DFT results

formula	symmetry	system	theory	remark	result
the reaction CHNH2* → NH2* + CH* on Si-terminated NbSi2(10-12)	-	-	RPBE//rev-vdW-DF2	not checked against measurements; the surface itself rearranges	ΔE of reaction with adsorbates at infinite separation -1.38 eV
amorphous silicon oxycarbide with 9% C and no H (modelled as Si42C10O64)	-	one NH3 molecule	transition-state theory on PBE0-D3(BJ) on r2SCAN+rVV10 geometries	not checked against measurements; the glass is a bond-switching model; for the intact gas, which may also react with the glass; uncertain by an order of magnitude or more; a real film may be far more permeable; in some cells a lower path may be missing	median log10 gas permeability over 5 cells (mol·m⁻¹·s⁻¹·Pa⁻¹, dilute limit, 200 °C) -18.9; median log10 gas permeability over 5 cells (mol·m⁻¹·s⁻¹·Pa⁻¹, dilute limit, 400 °C) -17.7; median log10 gas permeability over 5 cells (mol·m⁻¹·s⁻¹·Pa⁻¹, dilute limit, 900 °C) -16.4
surface dissociation of HI* to H* + I* on Mo(110) precovered by iodine (6.2 atoms nm⁻²)	-	surface cell area 1.12 nm²	harmonic transition-state theory on rev-vdW-DF2	this method missed its lab check on clean surfaces' barriers	200 °C forward rate constant, log10(k/s⁻¹) 12.3; 300 °C forward rate constant, log10(k/s⁻¹) 12.5; 400 °C forward rate constant, log10(k/s⁻¹) 12.6; log₁₀(k_−1/s⁻¹), reverse step, per site with θ = 1 for each reacting adsorbate, T = 300 °C -5.1
diamond-cubic Ge	No. 227	complex of H in an interstitial position and substitutional S, at the measured lattice, charge +1, atom: S with 3 Ge at 2.39 Å, part of the defect	PBEsol ΔSCF on r2SCAN geometries	such values missed their lab check, which had only other elements; one k-point can split like atoms by about 0.3 eV; less sure, as charge may have moved towards the hole	S 2p core-level binding energy shift relative to substitutional S on the Ge site in charge state 0 0.17 eV
diamond cubic Si	No. 227	substitutional Sn, neutral defects, 1 × 10²⁰ cm⁻³, 300 K, RTA	PBEsol (partly with r2SCAN force constants) + T-matrix and Boltzmann transport	the same calculation in r2SCAN missed its lab check	frequency up to which the spectral thermal conductivity integrates to 50% of κ_lat 1.6 THz; phonon MFP at 50% thermal conductivity accumulation 620 nm
isolated Sb⁰–Os⁰ atom pair	-	lowest electronic state found, relative to the separated-atom limit	scalar-relativistic MP2	not checked against measurements	interatomic potential at 0.45 Å 5848.1 eV; interatomic potential at 1 Å 302.8 eV
reaction TaO(NH2)2(g) + e⁻ → Ta(NH2)2(g) + O⁻(g)	-	-	B2GP-PLYP-D3(BJ)//ωB97X-D3(BJ)	not checked against measurements	thermochemical reaction threshold ΔE(0 K) 6.99 eV
gas-phase reaction GeF4(NH2Me) → GeF4 + MeNH2	-	-	PBE0-D3(BJ)	-	Ge-N internuclear distance to the outgoing ligand in the undissociated reactant 2.096 Å; total Wiberg-Mayer bond order to the leaving ligand 0.42; relaxed force constant of the bond that breaks 102 N/m; Σq_Bader over the atoms of the leaving ligand, reactant state 0.19 e; vertical electronic dissociation energy (unrelaxed fragments) 173 kJ/mol
hydroxylated m-HfO2(-111) with terminal and bridging OH coverages of 2.3 and 2.3 nm⁻²	-	Mo atom (in HMoO3; bonded to 3 O, and to 2 O of the surface) of the adsorbed product of the step O-MoO2Cl* + H2O → O-MoO2(OH)* + HCl (earlier: MoO2Cl2 binds at O-H and loses Cl as HCl), surface coverage 0.76 nm⁻²	r2SCAN ΔSCF on r2SCAN+rVV10 geometries	its lab check passed, but had no case like this; its calibration, in a metal, may not carry over; the product may have lower forms; less sure, as electrons probably drifted into a level that the hole pulls down; functionals disagree widely; less sure for a transition metal in a compound	Mo 3d5/2 XPS binding energy referred to the vacuum level of the surface before adsorption and calibrated to a single measured peak 237.93 eV
amorphous In-Ga-Zn oxide (In:Ga:Zn = 2:3:1)	-	O atom (bonded to 3 In and 1 Ga; 2.52 Å from the defect) at an O vacancy holding one H (charge -1; as H on metal; the missing O was bonded to 1 In and 2 Ga; nearest metals Ga at 2.0 Å, In at 2.1 Å, Ga at 2.2 Å, Ga at 2.6 Å and Ga at 3.4 Å)	r2SCAN	such values missed their lab check; a learned potential made the glass; it may ionize in a larger cell; metals trap two of the electrons, and in HSE06 such forms are almost never as stable as charge +1; the sign means little, as η is near 1	NQCC C_Q for ¹⁷O 3.09 MHz; asymmetry ηQ of the quadrupole coupling tensor 0.93
gaseous Bi(NMe2)2⁻	-	singlet, anion of: bis(dimethylamido)bismuth	ωB97X-D3(BJ)	-	distance from central Bi to ligand N 2.195 Å; angle between two Bi–N bonds 99 deg
gaseous WCl3	-	10 Pa in 100 Pa of N2	unimolecular rate theory on ωB97M(2)//PBE0-D3(BJ)	the same calculation in ωB97M-V missed its lab check on main-group rates; a ground state's spin is unsure	log10 of the upper limit to the total single-step unimolecular decomposition rate in s⁻¹ at 100 °C -45.3; log10 of the upper limit to the total single-step unimolecular decomposition rate in s⁻¹ at 200 °C -33.0; log10 of the upper limit to the total single-step unimolecular decomposition rate in s⁻¹ at 300 °C -25.1; log10 of the upper limit to the total single-step unimolecular decomposition rate in s⁻¹ at 400 °C -19.6
F on O's site in amorphous In-Ga oxide (In:Ga = 1:5)	-	at an O site originally bonded to Ga at 1.87 Å, Ga at 1.94 Å, In at 2.16 Å	HSE06 (relaxed in HSE06)	a learned potential made the glass; not checked against measurements; one site in one model	E_CBM - E(+/-) 0.16 eV
the gas-phase reaction RhH(PF3)4 → RhH(PF3)3 + PF3	-	-	a collision-limit estimate on r2SCAN-D4//PBE0-D3(BJ)	not checked against measurements	maximum possible log10 k∞ at 200 °C, k∞ in s⁻¹ 4.8; maximum possible log10 k∞ at 300 °C, k∞ in s⁻¹ 7.6; maximum possible log10 k∞ at 400 °C, k∞ in s⁻¹ 9.5
O vacancy near the SiO2/Si0.75Ge0.25(110) interface, Si0.75Ge0.25 coherently strained to Si	-	interface 2, depth 4.7 Å into a-SiO2, 2 silicon neighbors	TASK	one site in one model; one charge is only metastable; the same calculation in HSE06 missed its lab check	+2/+1 CTL relative to the Si0.75Ge0.25 VBM -0.01 eV; +2/0 CTL relative to the Si0.75Ge0.25 VBM -1.58 eV; +1/0 CTL relative to the Si0.75Ge0.25 VBM -3.15 eV
monolayer of SnTe isostructural with SnS	-	biaxial strain: -1%, starting geometry for relaxation: polar	PBEsol with spin-orbit coupling	not checked against measurements; it has no polar well	VB maximum position w.r.t. the vacuum above the slab (at 0.80 of the Γ→Y segment) -3.821 eV; conduction band minimum relative to the vacuum above (at 0.80 of the way from Γ to X) -3.459 eV
(101) surface of α-cristobalite SiO2 with 4.9 Q³ silanols/nm²	-	band of the Si-O stretch of OH bonded to Si (mixed with the bend of OH bonded to Si; motion of the slab's own bonds; 4 modes per cell) at the reacting site before the step O-H* + Hf(NEtMe)4 → O-Hf(NEtMe)3* + HNEtMe, cell area 1.6 nm²	PBEsol	not checked against measurements; rough, from few k-points	IR intensity per cell summed over both in-plane directions 610 km/mol
aqueous half-reaction [Cu(OH)2(H2O)3] + e⁻ ⇌ [Cu(OH)2]⁻ + 3 H2O	-	-	PBE0-D3(BJ)/SMD//B3LYP-D4 with no outer waters and a literature proton hydration energy	the same calculation in ωB97M-V/SMD missed its lab check; the method's mean absolute error on like measurements is 0.38 V	standard potential E° vs. SHE 0.36 V
surface reaction SiHF2_ads → SiHF_ads + F_ads on single-crystal Rh(111)	-	-	rev-vdW-DF2	not checked against measurements	ΔE of reaction with adsorbates at infinite separation 0.95 eV
P42/nmc tetragonal ZrO2, Er on 6.25% of cation sites, compensating O vacancies on 1.56% of O sites	-	Zr30Er2O63 SQS supercell, one configuration, matched to the polar phase's (001) plane at 0% biaxial strain, own lowest-energy orientation	r2SCAN	not checked against measurements	average ion-clamped dielectric constant ε∞ 4.98
α-Al2O3	No. 167	complex of an O monovacancy and a Ge-on-Al substitution, charge -1, atom: Al with 5 O at 1.86 to 2.01 Å, 1.8 Å from the defect	r2SCAN	the vacancy's electrons may be shared out unevenly	ground-state partial charge on aluminum from Bader analysis 1.76 e; Bader charge difference Δq of Al (defective minus pristine crystal) -0.76 e
NO on Pt(111)	-	-	RPBE//rev-vdW-DF2	the same calculation in rev-vdW-DF2 missed its lab check	adsorption energy (negative values indicate binding) -1.37 eV; formation energy E_f with respect to gaseous NH3, H2O and H2 2.73 eV
amorphous InGaZnO_x (In/Ga/Zn molar ratio 5/1/3)	-	Ga atom (bonded to 4 O; 3.22 Å from the defect) at interstitial H (charge -1; as a hydroxyl; nearest metals Ga at 2.4 Å, Ga at 2.6 Å, Zn at 2.6 Å, In at 2.7 Å and In at 2.8 Å)	r2SCAN	not checked against measurements; a learned potential made the glass; it may ionize in a larger cell; metals trap two of the electrons, and in HSE06 such forms are almost never as stable as charge +1; includes a lasting rearrangement of the glass; without the cell's charged background, about 0.2 eV higher per unit of positive charge; with the core hole its sign may differ	initial-state contribution to the Ga 1s binding energy shift from the average over Ga atoms in the defect-free film -0.37 eV; Ga 1s binding energy shift without final-state effects, relative to the same atom in the absence of the defect -0.37 eV
gas-phase reaction Mg(NMe2)2 → Mg(NMe2) + NMe2	-	-	ωB97M-V//PBE0-D3(BJ)	not checked against measurements	reaction enthalpy for bond cleavage at 298 K 283.8 kJ/mol; ΔG (298 K, 1 bar) 230 kJ/mol; ΔG (500 K, 1 bar) 192 kJ/mol; ΔG (700 K, 1 bar) 155 kJ/mol